Simulation summary

At the SevenNet-0 (machine-learned potential) level, tetragonal NbMo<sub>2</sub> (I4/mmm) shows an elastic stiffness c44 of 37.84 GPa, a ν (Hill average) of 0.427, a polycrystalline longitudinal elastic wave velocity v<sub>l</sub> of 5.338 km s⁻¹, a speed of sound (shear waves, polycrystal) of 1.907 km s⁻¹ and an elastic-constant Debye temperature T<sub>D</sub> of 252.2 K.

At the DFT-PBEsol level, tetragonal Sc<sub>5</sub>YN<sub>6</sub> (P4/mmm) shows a bulk modulus K of 200 GPa.

According to DFT-PBEsol, rhombohedral SrTiNi<sub>2</sub>Bi<sub>2</sub> (R3m) (biaxially strained by +1.6% in the (0001) plane, cell otherwise fixed) (remark: doubtful) has an electronic density of states near the Fermi level (within about 0.2 eV) of 0.248 states/eV per atom.

At the DFT (r2SCAN) level, rock-salt YSe (Fm-3m) (+2.4% biaxial strain in the (001) plane) shows a lowest optical-branch frequency at the BZ center (negative for an imaginary mode) of 176.9 cm-1.

At the optB88-vdW level, orthorhombic ScBN<sub>2</sub> (Cmm2) (fixed AlBN<sub>2</sub> cell) shows a computed bandgap energy of 0.00 eV.

At the vdW-DF-cx level, tetragonal PbSi<sub>9</sub> (I-4m2) (remark: doubtful: it includes the strain energy of another functional's geometry) shows a formation energy of 0.16 eV/atom.

According to DFT-PBEsol, HgSn3 (P63/mmc) (remark: doubtful: the k-mesh, or the interpolation on it, may be too coarse) has an electronic density of states near the Fermi level (within about 0.2 eV) of 0.453 states/eV per atom.

At the MACE-MPA-0 (machine-learned potential) level, monoclinic Pd<sub>2</sub>CoNiGe<sub>2</sub>Si<sub>2</sub> (Pm) shows a formation energy of -0.38 eV/atom.

At the DFT-PBE level, Ru2FeSi (Fm-3m) shows a volume of 12.9 Å3/atom.

According to PET-OMAD-S (machine-learned potential), monoclinic InGa<sub>6</sub>AlN<sub>8</sub> (Cm) ([100] axis strained uniaxially by -1.5%) has an E(ε) − E(0) of 2.361 meV/atom and a uniaxial tensile stress (negative in compression) of -4.275 GPa.

At the DFT-PBE level, tetragonal BaCaRu<sub>2</sub>O<sub>6</sub> (I-42m) (fixed SrCaRu<sub>2</sub>O<sub>6</sub> cell) shows an electronic density of states near the Fermi level (within about 0.2 eV) of 0.770 states/eV per atom.

At the DFT-PBE level, hexagonal Zn<sub>5</sub>C<sub>2</sub>Te (P-62m) (biaxially strained by -3% in the (0001) plane, cell otherwise fixed) (remark: without LO-TO splitting) shows a top zone-centre optical mode of 765 cm-1.